Simulation summary

With DFT-r2SCAN, we obtain for tetragonal LaIrPdGe2 (P4/nmm) a field gradient Vzz (La) of 1.16 ×10²¹ V/m², a field gradient's asymmetry (La) of 0.00, a quadrupole coupling size (La) of 5.76 MHz, a highest NQR line (La) of 1.23 MHz, a field gradient Vzz (Pd) of -1.63 ×10²¹ V/m² and a field gradient's asymmetry (Pd) of 0.00.

With r²SCAN+rVV10, we obtain for Rb2Ag2TiSe4 (C222) a field gradient Vzz (Rb) of -2.28 ×10²¹ V/m², a field gradient's asymmetry (Rb) of 0.81, a quadrupole coupling size (Rb) of 7.36 MHz, a highest NQR line (Rb) of 4.06 MHz, a field gradient Vzz (Ti) of -1.28 ×10²¹ V/m² and a field gradient's asymmetry (Ti) of 0.09.

Calculations on monoclinic Ba2CaSb2 (P2_1/c) with r²SCAN+rVV10 yield a field gradient Vzz (Ca) of 1.27 ×10²¹ V/m², a field gradient's asymmetry (Ca) of 0.16, a quadrupole coupling size (Ca) of 1.26 MHz and a highest NQR line (Ca) of 0.269 MHz.

Calculations on rhombohedral BaGe(IO3)6 (R3) with DFT-r2SCAN yield a field gradient Vzz (Ba) of 9.14 ×10²¹ V/m², a field gradient's asymmetry (Ba) of 0.00, a quadrupole coupling size (Ba) of 52.1 MHz, a highest NQR line (Ba) of 26.1 MHz, a field gradient Vzz (Ge) of 0.134 ×10²¹ V/m² and a field gradient's asymmetry (Ge) of 0.00.

With DFT-r2SCAN, we obtain for hexagonal Rb3Ta3O6(BO3)2 (P-62m) a field gradient Vzz (Rb) of 4.33 ×10²¹ V/m², a field gradient's asymmetry (Rb) of 0.76, a quadrupole coupling size (Rb) of 14.0 MHz, a highest NQR line (Rb) of 7.63 MHz, a field gradient Vzz (Ta) of -11.4 ×10²¹ V/m² and a field gradient's asymmetry (Ta) of 0.17.

Calculations on orthorhombic Li4Sm3Ge4 (Immm) with DFT-r2SCAN yield a field gradient Vzz (Li) of 0.05 ×10²¹ V/m², a field gradient's asymmetry (Li) of 0.38, a quadrupole coupling size (Li) of 0.053 MHz and a highest NQR line (Li) of 0.027 MHz.

With r²SCAN+rVV10, we obtain for orthorhombic Eu3In2P4 (Pnnm) a field gradient Vzz (In) of -3.05 ×10²¹ V/m², a field gradient's asymmetry (In) of 0.65, a quadrupole coupling size (In) of 57.0 MHz and a highest NQR line (In) of 9.16 MHz.

With DFT-r2SCAN, we obtain for tetragonal CaAg4In8 (I4/mmm) a field gradient Vzz (Ca) of 0.07 ×10²¹ V/m², a field gradient's asymmetry (Ca) of 0.00, a quadrupole coupling size (Ca) of 0.069 MHz, a highest NQR line (Ca) of 0.015 MHz, a field gradient Vzz (Ag) of -1.61 ×10²¹ V/m² and a field gradient's asymmetry (Ag) of 0.04.

With DFT-r2SCAN, we obtain for kravtsovite (PdAg2S) a field gradient Vzz (Ag) of 6.54 ×10²¹ V/m², a field gradient's asymmetry (Ag) of 0.41, a field gradient Vzz (S) of 2.96 ×10²¹ V/m², a field gradient's asymmetry (S) of 0.83, a quadrupole coupling size (S) of 4.97 MHz and a highest NQR line (S) of 2.75 MHz.

With DFT-r2SCAN, we obtain for orthorhombic Ba3CrN4 (Pnma) a field gradient Vzz (Cr) of 1.85 ×10²¹ V/m², a field gradient's asymmetry (Cr) of 0.30, a quadrupole coupling size (Cr) of 6.72 MHz and a highest NQR line (Cr) of 3.41 MHz.

Calculations on MgCrP2O7 (P-1) with r²SCAN+U yield a field gradient Vzz (Mg) of 1.06 ×10²¹ V/m², a field gradient's asymmetry (Mg) of 0.24, a quadrupole coupling size (Mg) of 5.08 MHz, a highest NQR line (Mg) of 1.51 MHz, a field gradient Vzz (Cr) of -2.25 ×10²¹ V/m² and a field gradient's asymmetry (Cr) of 0.65.

Calculations on tetragonal Ti4WPd3 (P4/mmm) with DFT-r2SCAN yield a field gradient Vzz (W) of 32.0 ×10²¹ V/m² and a field gradient's asymmetry (W) of 0.00.